Computed values

crystal, symmetry, system, method, remark, result
"hydroxylated α-Al2O3(1-102), with 4.1 terminal OH and 4.1 bridging OH per nm²", -, "ordered monolayer of the silanetriol C6H8O3Si (O-H* + R-Si(OH)3 → O-Si(OH)2R* + H2O, R = phenyl), 4.11 molecules per nm², 2 per cell", rev-vdW-DF2, "this kind of calculation missed its lab check; such tilts were far too large; the silanes aren't cross-linked; protons moved, so the layer isn't quite the equation's product", mean chain tilt from the substrate normal 32 deg
aqueous-phase scission of the titanium–oxygen bond in Ti(OH)₂F-OTi(OH)₃ (a molecular model for TiO₂) by HF, -, "extra explicit H2O: 3, etchant: 1 mol/L, path: alternative to lowest found, mechanism: metal binds incoming group first", ωB97M-V/SMD//B3LYP-D4, "this method missed its lab check; the metal has fewer neighbors than in many solids, so may react far more easily than its film; the metal may hold too few waters; ωB97M-V's barriers on metals are below measured ones; forms with a further bridge, which can be much lower, were left out", maximum Gibbs energy rise from the reactants or any minimum to a later transition state at 25 °C 49.3 kJ mol⁻¹
"In-Ga-Zn oxide (amorphous, 1:3:6 metal atomic ratio)", -, "Zn atom (with a share of the trapped electrons; neighbours O at 2.03, 2.06 and 2.07 Å; nearest metal Ga at 2.56 Å; 1.42 Å from the defect) at an O vacancy (charge 0; the missing O was bonded to 1 Ga and 3 Zn; nearest metals Zn at 1.4 Å, Ga at 1.6 Å, Zn at 2.4 Å, Zn at 2.6 Å and Zn at 3.3 Å)", r2SCAN ΔSCF, not checked against measurements; a learned potential made the glass; includes a lasting rearrangement of the glass, "Zn 2p chemical shift in binding energy, referenced to the average of all Zn sites in the defect-free film 0.01 eV"
a single Ga adatom on Ru(0001), -, -, transition-state theory on r2SCAN+rVV10, this method missed its lab check on barriers; the program warned about an electronic state, single-path hopping rate in the most favorable direction at 25 °C 3.2e+09 s⁻¹; single-path hopping rate in the most favorable direction at 100 °C 1.2e+10 s⁻¹; single-path hopping rate in the most favorable direction at 250 °C 5.4e+10 s⁻¹
aqueous-phase scission of the silicon–oxygen bond in SiF₃-OSiH₃ (a molecular model for SiO₂) by HF, -, "4 extra explicit H2O, [etchant] = 1 M, associative pathway", ωB97M-V/SMD//B3LYP-D4, this method missed its lab check, "Gibbs free energy of association of the separated reactants into the reactant complex at 25 °C 22.7 kJ mol⁻¹; free-energy difference at 25 °C (first intermediate, an adduct, minus separated reactants) -5.1 kJ mol⁻¹; ΔG(separated reactants → transition state 2) for forming the Si–O bond at 25 °C 12.1 kJ mol⁻¹; free energy of intermediate 2 (an adduct) with respect to the isolated reactants at 25 °C 3.5 kJ mol⁻¹; free energy of adduct intermediate IM3 with respect to the isolated reactants at 25 °C -8.1 kJ mol⁻¹; relative Gibbs energy of TS4 (Si-O bond breaking, 25 °C, separated reactants set to zero) 18.5 kJ mol⁻¹"
amorphous InGaZnO₄ with 6.9 OH/nm², -, "band of the antisymmetric deformation of CH3 bonded to Sn (4 modes per cell) at the reacting site after the step O-SnMe3* + H2O → O-SnMe2(OH)* + CH4 (earlier: SnMe4 binds at O-H and loses Me as CH4), in-plane cell area of 1.2 nm²", r2SCAN+rVV10, "not checked against measurements; one small patch, and a learned potential made the glass; the product may have lower forms", infrared intensity per cell for polarization perpendicular to the surface 2.8 km/mol
slab of GaN with SiO₂-covered polar faces, -, "O vacancy with added H (charge -1; 0.9 Å into the amorphous SiO2 from the interface at the Ga face (0001) of GaN; nearest its centre are H at 0.0 Å, Ga at 1.5 Å and O at 2.5 Å) in a stack", PBEsol on HSE06 geometries, atoms' shifts narrowly missed their lab check; one small model of the interface; atoms move off their sites, initial-state shift in the 2p binding energy of one gallium atom caused by the defect centered 1.5 Å away -1.35 eV; initial-state shift in the 1s binding energy of one oxygen atom caused by the defect centered 2.5 Å away -0.45 eV; initial-state shift in the 1s binding energy of one oxygen atom caused by the defect centered 2.7 Å away -0.38 eV; initial-state N 1s core-level shift (CLS) in binding energy due to the defect for a single atom at 2.9 Å from its centre (lower in value of 2 inequivalent sites there) -0.92 eV; defect-induced initial-state N 1s binding-energy shift for one atom 2.9 Å from the defect center (higher-valued of 2 site types at that distance) -0.73 eV; initial-state Si 2p core-level shift (CLS) in binding energy due to the defect for a single atom at 2.9 Å from its centre (lower in value of 2 inequivalent sites there) -0.58 eV
bulk ZnSe (F-43m) in which 3.12% of the zinc sites are occupied by aluminum (impurity density 6.9×10²⁰ cm⁻³), -, "periodic neutral impurities, r2SCAN lattice of the undoped host, spin-orbit coupling neglected", r2SCAN, not checked against measurements, Ω_cell × rms electron–dopant matrix element Mkk′ for k and k′ 0.55 Å⁻¹ apart at 1.38 eV from the band edge 29 eV Å³
N out-diffusion at the stepped Ir(211) surface, -, "N adlayer at 5.5 at./nm² (4 at./cell), only the most weakly held atom starting below the surface, from its energetically preferred site within a depth of 2.15 Å to its preferred surface site", r2SCAN+rVV10 + harmonic transition-state theory on rescaled rev-vdW-DF2 geometries and vibrations, not checked against measurements, log₁₀[k(200 °C)/s⁻¹] 9.1; log₁₀[k(300 °C)/s⁻¹] 9.8; log₁₀[k(400 °C)/s⁻¹] 10.3
layered hexagonal polymorph of ZnO (kept unbuckled) with sodium on 8.33% of the metal sites and 4.17% of the oxygen sites vacant for charge balance, -, "σ = 0, single SQS configuration, Zn₄₄Na₄O₄₆", LDA, not checked against measurements, "energy difference from the wurtzite phase, E − E_wurtzite 93.0 meV per formula unit"
gas-phase protolysis Sc(Me-amd)Cp2 + HI → Sc(Me-amd)CpI + CpH, -, "Me-amd: N,N'-dimethylacetamidinate", r2SCAN-D4//ωB97X-D3(BJ), the same calculation in ωB97M-V missed its lab check on transition metals' reaction enthalpies, ΔH_rxn at 298 K -24.4 kJ mol⁻¹
bare monoclinic ZrO2(-111), -, "surface O atom (bonded to H and 2 Zr; donating an H bond to S; 0.1 Å above the adsorbate-free surface's top heavy atom) beside reacted MeSH (split into CH3S (on Zr) and H (on O)), coverage 0.75 per nm²", r2SCAN ΔSCF on r2SCAN+rVV10 geometries, "its lab check passed, but had no case like this; other products may be lower", "O 1s binding energy (referenced to the vacuum level of the adsorbate-free surface, calibrated to one measured line) 536.49 eV; O 1s binding energy shift relative to the substrate peak 1.34 eV; O 1s XPS shift due to initial-state effects, measured from the substrate's own peak 0.35 eV; O 1s final-state shift vs. the substrate line 0.99 eV"
H-covered Ge(111), -, "reaction Ge2H6(g) + H* → GeH3* + GeH4(g) (exchange with a surface group; the molecule's Ge atom gives one of its own H atoms to the leaving group, and takes the surface's) at a surface Ge atom, 1.25 nm² cell", transition-state theory on RPBE//r2SCAN+rVV10, not checked against measurements, "common logarithm of the barrier-crossing frequency per free site, in s⁻¹, from the gas at 1 Torr and 300 °C -11.1; common logarithm of the barrier-crossing frequency per free site, in s⁻¹, from the gas at 1 Torr and 400 °C -8.9; common logarithm of the barrier-crossing frequency per free site, in s⁻¹, from the gas at 1 Torr and 500 °C -7.3"
Ni, "Fm3̄m, no. 225", "Ti–vacancy pair, lowest-energy structure on the migration pathway", RPBE, -, local magnetic moment on the solute atom -0.3 μ_B; defect-induced change in total magnetic moment -4.2 μ_B
gas-phase dissociation Sn(MeCp)2⁻ (rearranged) → Sn(MeCp) + MeCp⁻, -, -, ωB97M-V//ωB97X-D3(BJ), not checked against measurements, E_diss at 0 K 1.38 eV
aqueous-phase Ge-O bond scission by HF in the SiGe oxide model cluster Ge(OH)₃-OSiH₃, -, "6 extra explicit H2O, [etchant] = 1 M, associative pathway", B3LYP-D4/C-PCM, this method missed its lab check, Gibbs free energy increase at 25 °C between the two points that define the ωB97M-V barrier 31.9 kJ mol⁻¹
Mn substituting for Ni at the coincidence interface of NiAl(110) with bcc Ta(110), -, "one solute atom per 0.70 nm², matched at 2:3 surface cells, rotated by 0°, Ta strained by 0.1% and 0.1%", RPBE, "not checked against measurements; an idealized interface, with no sites tried inside the Ta", energy of the solute at its most stable segregation site minus that on a substitutional site in bulk NiAl -0.44 eV
α-cristobalite SiO₂(101) with OSiMe3 and OH coverages of 2.4 and 2.4 nm⁻², -, "N atom (in a molecule with no bond to the surface; bonded to 2 H and C; accepting an H bond from O, donating 2 H bonds to O) of intact adsorbed (3-aminopropyl)triethoxysilane, adsorption density 0.61 nm⁻²", PBEsol ΔSCF on r2SCAN+rVV10 geometries, "its lab check passed, but had no case like this; one of several forms of this termination", "N 1s binding energy (referenced to the vacuum level of the adsorbate-free surface, calibrated to one measured line) 403.91 eV"
Ir atom dissolved interstitially in amorphous WO₃, -, "charge state q = +1, electron chemical potential at midgap, average over the cells' most stable sites", r2SCAN+rVV10 on r2SCAN geometries, not checked against measurements; a learned potential made the glass; charge or spin leaves the guest in some cells; an electronic state is unsure, E_sol (ref. bulk Ir) 0.81 eV; solution energy relative to a free Ir atom -6.77 eV
Si₃N₄/Si(001), -, N atom (bonded to 3 Si at 1.77 to 1.81 Å; 1.5 Å from the defect's centre; 1.9 Å into the Si from the interface) at a Si vacancy (charge 0; 2.5 Å into the Si from the interface) in a stack, r2SCAN ΔSCF on HSE06 geometries, atoms' shifts narrowly missed their lab check; one small model of the interface; atoms move off their sites; includes this model's interface dipole, "N 1s core-electron binding energy shift (ΔCEBE), zeroed at the interior average of the amorphous Si₃N₄ film without the defect -0.25 eV"
fluorine-terminated silicon (100) in the 2×1 reconstruction (one F at each end of every dimer), -, "one impact of a neutral 5 eV Cl atom, normal incidence, aimed 0.1 Å from the highest Si atom, on a line passing 0.59 Å from an F 1.5 Å above the top and 0.10 Å from an Si at the top, slab at 0 K, depths below the host's highest atom, negative above it", r2SCAN molecular dynamics, "one trajectory, not a mean", kinetic energy (KE) of the bombarding particle after 1.3 fs 5.12 eV; kinetic energy (KE) of the bombarding particle after 13.2 fs 5.08 eV; kinetic energy (KE) of the bombarding particle after 25.4 fs 4.44 eV; kinetic energy (KE) of the bombarding particle after 35.5 fs 2.37 eV; kinetic energy (KE) of the bombarding particle after 42.6 fs 1.34 eV; kinetic energy (KE) of the bombarding particle after 67.6 fs 1.32 eV
one Mn atom dissolved in the fluorosilicate dielectric (SiOF) with 7% F, -, "charge state 0, averaged over the lowest-energy site in each cell", DD-PBE0 on r2SCAN geometries, not checked against measurements; the glass is a bond-switching model, solution energy relative to a free Mn atom -0.53 eV
gas-phase insertion MoHCp(CO)3 + SiH2 → Mo(SiH3)Cp(CO)3, -, -, ωB97X-D3(BJ), -, "molar entropy of the transition structure for elementary step 2 of 2 on the singlet PES relative to the separated reactants (298 K, 1 bar) -162.0 J/(mol K); zero-point correction to the barrier measured from the separated reactants for step 2 of 2 on the singlet pathway 9.4 kJ mol⁻¹"
"In-Ga-Zn oxide (amorphous, 1:4:1 metal atomic ratio)", -, "O atom (bonded to 3 Ga at 1.81 to 1.93 Å), pristine, quenched model 8", r2SCAN, such values missed their lab check; a learned potential made the glass, ¹⁷O quadrupole coupling C_Q (eQV_zz/h) 4.83 MHz; EFG asymmetry parameter η 0.23
"In-Ga-Zn oxide (amorphous, 2:3:1 metal atomic ratio)", -, "O atom (bonded to 1 In, 1 Ga and 1 Zn at 1.83 to 2.09 Å), pristine, quenched model 6", r2SCAN, such values missed their lab check; a learned potential made the glass, ¹⁷O quadrupole coupling C_Q (eQV_zz/h) 4.48 MHz; EFG asymmetry parameter η 0.66
the gas-phase dissociative ionization e⁻ + Cr(CO)5(CNMe) → Cr(CO)4(CNMe) + CO⁺ + 2 e⁻, -, CNMe: methyl isocyanide, B2GP-PLYP-D3(BJ)//ωB97X-D3(BJ), this method's mean absolute error is over its lab check's limit, "Eth (thermochemical, 0 K) 16.03 eV"
gas-phase ion-pair dissociation e⁻ + TeF₆ → TeF₅⁺ + F⁻ + e⁻, -, -, CCSD(T)//ωB97X-D3(BJ), not checked against measurements, "Eth (thermochemical, 0 K) 11.65 eV"
wurtzite GaN, -, "pair made of a Mn atom occupying a Ga lattice site and a B atom occupying a Ga lattice site, charge +1, C1 symmetry, local vibrational mode: the 2nd highest of 10", r2SCAN, may lie within the host's longitudinal optical band, mode frequency (harmonic) 757 cm-1; mode wavenumber in the harmonic approximation (defect B as B-10 rather than B-11) 771 cm-1
Mg, "P6₃/mmc, no. 194", "decohesion between adjacent (011̄2) planes, cut across the 0.63 Å interlayer gap", r2SCAN, -, broken-bond density 41.9 per nm²; longitudinal elastic constant normal to the plane 70 GPa
C, "Fd3̄m, no. 227", "pair made of a substitutional O atom and a substitutional N atom, charge 0, spin 1/2, about Cs symmetry, nucleus: C with 4 C at 1.54 to 1.55 Å, 2.51 Å from the atom with the most spin, mean of 2 alike", HSE06, -, smallest-magnitude principal value of the ¹³C hyperfine tensor 13.2 MHz; principal ¹³C hyperfine coupling constant of intermediate magnitude 13.8 MHz; largest-magnitude principal value of the ¹³C hyperfine tensor 17.9 MHz; part of the ¹³C hyperfine constant a_iso due to core-electron spin polarization -0.93 MHz
AlBrI(ads) → AlBr(ads) + I(ads) on Al-terminated D023-ZrAl₃(110), -, -, optB88-vdW//rev-vdW-DF2, this method puts whole depositions too far uphill, reaction energy for separately adsorbed reactants and products 0.06 eV
amorphous GaZnO_x (Ga/Zn = 1/1), -, "Zn atom (bonded to 4 O at 1.89 to 2.07 Å), pristine, quenched model 7", r2SCAN, such values missed their lab check; a learned potential made the glass, ⁶⁷Zn C_Q 23.7 MHz; EFG asymmetry parameter η 0.73